1. a-InGaZnO4 cooled at a rate of 3 × 10¹² K/s, O atom (neighbours Ga at 1.84 Å (which has 4 O), Ga at 1.97 Å (5 O), In at 2.15 Å (6 O)), pristine structure from quench run 8, 1 eV line broadening, absolute energy scale set by the measured peak of ZnO: r2SCAN with half a core hole (remark: such values missed their lab check; a learned potential made the glass) O K-edge absorption onset at a cross section of 0.25 Mb 532.03 eV, O K-edge absorption centroid position in the 528–548 eV window 539.13 eV, 1st peak energy in O K-XANES (of 4 peaks) 534.4 eV, O K-edge NEXAFS peak energy (2nd peak out of 4) 537.1 eV, O K-edge absorption peak energy (3rd of 4 peaks) 539.8 eV, X-ray absorption peak energy Ep (O K edge, 4th of 4 peaks) 543.5 eV
2. amorphous Ga-Zn oxide (Ga:Zn = 1:5), O atom (neighbours Zn at 1.88 Å (which has 4 O), Zn at 1.97 Å (4 O), Zn at 2.01 Å (4 O), Zn at 2.06 Å (4 O)), defect-free, quenched sample 1, 1 eV broadening, energy scale calibrated to ZnO's measured peak: LAK with a full core hole on r2SCAN geometries (remark: such values missed their lab check; a learned potential made the glass) O K-edge absorption onset at a cross section of 0.25 Mb 531.74 eV, O K-edge absorption centroid position in the 528–548 eV window 538.56 eV, 1st peak energy in O K-XANES (of 3 peaks) 536.9 eV, O K-edge NEXAFS peak energy (2nd peak out of 3) 542.8 eV, O K-edge absorption peak energy (3rd of 3 peaks) 545.3 eV
3. amorphous In-Ga oxide (In:Ga = 1:2), O atom (neighbours Ga at 1.82 Å (which has 4 O), Ga at 1.84 Å (4 O), In at 2.52 Å (6 O)), defect-free, quenched sample 7, 1 eV broadening, energy scale calibrated to ZnO's measured peak: LAK with a full core hole on r2SCAN geometries (remark: such values missed their lab check; a learned potential made the glass) O K-edge absorption onset at a cross section of 0.25 Mb 532.11 eV, O K-edge absorption centroid position in the 528–548 eV window 538.11 eV, 1st peak energy in O K-XANES (of 2 peaks) 533.8 eV, O K-edge NEXAFS peak energy (2nd peak out of 2) 536.6 eV
4. amorphous Ga-Zn-O with Ga:Zn = 2:1, O atom (of a hydroxyl; neighbours Ga at 1.94 Å (which has 5 O), Ga at 2.01 Å (5 O); H at 0.983 Å; 0.98 Å from the defect) at interstitial H (charge +1; as a hydroxyl; nearest metals Ga at 2.4 Å, Ga at 2.5 Å, Zn at 2.8 Å, Zn at 2.9 Å and Zn at 3.3 Å), 1 eV smearing, energy calibration from the experimental ZnO peak position: r2SCAN with half a core hole (remark: such values missed their lab check; a learned potential made the glass; includes a lasting rearrangement of the glass) O K-edge absorption onset at a cross section of 0.25 Mb 534.20 eV, O K-edge absorption centroid position in the 528–548 eV window 540.23 eV, photon energy at the only peak of the oxygen K-edge X-ray absorption spectrum 538.2 eV
5. amorphous In-Zn-O with In:Zn = 1:5, O atom (neighbours Zn at 1.84 Å (which has 4 O), Zn at 1.96 Å (4 O), Zn at 2.00 Å (5 O), In at 2.54 Å (5 O)), pristine structure from quench run 2, 1 eV line broadening, absolute energy scale set by the measured peak of ZnO: r2SCAN with a full core hole (remark: such values missed their lab check; a learned potential made the glass) O K-edge absorption onset at a cross section of 0.25 Mb 531.59 eV, O K-edge absorption centroid position in the 528–548 eV window 538.62 eV, 1st peak energy in O K-XANES (of 4 peaks) 533.0 eV, O K-edge NEXAFS peak energy (2nd peak out of 4) 536.6 eV, O K-edge absorption peak energy (3rd of 4 peaks) 541.5 eV, X-ray absorption peak energy Ep (O K edge, 4th of 4 peaks) 546.7 eV
6. amorphous Ga-Zn-O with Ga:Zn = 1:2, O atom (neighbours Zn at 1.86 Å (which has 3 O), Ga at 1.87 Å (4 O), Ga at 1.97 Å (4 O); 2.21 Å from the defect) at an O vacancy (charge +2; the missing O was bonded to 1 Ga and 3 Zn; nearest metals Ga at 2.1 Å, Zn at 2.2 Å, Zn at 2.4 Å, Zn at 3.1 Å and Zn at 3.1 Å), 1 eV smearing, energy calibration from the experimental ZnO peak position: LAK with a full core hole on r2SCAN geometries (remark: such values missed their lab check; a learned potential made the glass) O K-edge absorption onset at a cross section of 0.25 Mb 532.21 eV, O K-edge absorption centroid position in the 528–548 eV window 538.68 eV, 1st peak energy in O K-XANES (of 3 peaks) 533.8 eV, O K-edge NEXAFS peak energy (2nd peak out of 3) 535.6 eV, O K-edge absorption peak energy (3rd of 3 peaks) 543.2 eV